Calculated properties

Crystal  System  Method  Remark  net growth per cycle (GPC) of Mo at 100 °C [atoms/nm²]
thermal ALD of Mo on Mo(110) from MoOF4, then B2H6  doses: 10 Pa for 2 s then 100 Pa for 10 s, with 5 s purges  a mean-field microkinetic model on optB88-vdW//rev-vdW-DF2 (worse than guessing on published processes)  this model missed its lab check; saturation is unsure, as dense layers rebuild the surface; no growth of Mo, with solid B6O favoured; that may be false, as this functional puts deposition too far uphill  0.00